Computed values

| compound | space group | system | theory | DOS near EF (about ±0.2 eV) [states/eV per atom] |
|---|---|---|---|---|
| Li | - | (0001)-oriented slab, approx. thickness 10 Å, Au instead of the outermost Li | PW91 | 0.338 |
| MoSi₄W | Cmmm | (100) surface plane, film thickness 9.0 Å | PBE | 0.428 |